Computed values

Crystal; Symmetry; System; Functional; Remark; Result
Rb2(OH)Br; P21/m; interstitial Br; r2SCAN+rVV10 with HSE06 band edges; -; "ZPL of the conduction-band-to-defect transition (initial charge state 0) 3.21 eV; Franck–Condon shift for electron capture at charge 0 1.41 eV; mean phonon energy Eph for capture of an electron by the 0 charge state 26 meV; classical electron capture barrier for charge state 0 0.57 eV; PL band maximum ħω_max for radiative capture of a CBM electron in charge state 0 1.80 eV; emission FWHM at 300 K for electron capture in charge state 0 0.66 eV"
YCuOSe; No. 129; hydrogen interstitial, in the growth regime where the defect forms most readily; r2SCAN with HSE06 band edges; -; "formation energy at the VBM for charge state +1 1.12 eV; formation energy at the VBM for charge state 0 2.17 eV; formation energy at the VBM for charge state -1 3.35 eV"
CaSc₂O₄ (calcium scandate); No. 63; scandium vacancy; DFT-HSE06; -; "(2-/+) transition level above the valence band 1.27 eV; (2-/+) transition level below the conduction band 3.21 eV; (3-/2-) triple acceptor level above the valence band 1.57 eV; (3-/2-) triple acceptor level below the conduction band 2.91 eV"
UFeSi (1 0 1) surface; No. 62; terminated by U over USi; DFT-r2SCAN; -; surface energy σ 1.40 J/m2
orthorhombic strontium stannate; No. 62; native tin interstitial; r2SCAN with HSE06 band edges; further charges may be stable; "(2+/4+) transition level above the valence band 2.20 eV; (2+/4+) transition level below the conduction band 1.34 eV; (+/2+) double donor level above the valence band 3.46 eV; (+/2+) double donor level below the conduction band 0.08 eV; (0/+) donor level above the valence band 3.51 eV; (0/+) donor level below the conduction band 0.02 eV"
Cu2GeS3; Imm2; (101) surface, ending in 3 S over Ge; DFT-r2SCAN; -; work function φ 6.19 eV
KIrF₆ (potassium hexafluoroiridate(V)); No. 148; (112̄0) facet, terminated by F over F, F and KIr; DFT-r2SCAN; -; outward shift δz of outer F atoms with respect to mid-slab 0.10 Å
PdP₂ (palladium diphosphide); No. 15; (1 1 0) facet, terminated by half a plane of P over P and Pd, from the bulk band edges; DFT-r2SCAN; -; ionization energy 5.60 eV